Formula & Symmetry & Case & Method & Result \\
\hline
FeSeS & Pca2_1, no. 29 & - & DFT (r2SCAN) & incompressibility 138 GPa \\
NaCrCl3 & Cc & - & PBE+U & average volume per atom 24.1 Å^3/atom \\
K2PtP2 & Cmcm, no. 63 & compare: mixture & PBEsol against the same mixture & ΔE vs. competing-phase mixture (PBEsol) 25 meV atom⁻¹ \\
cubic KClO4 & F-43m & - & DFT (r2SCAN) & net magnetic moment μ 0.00 μ_B/atom \\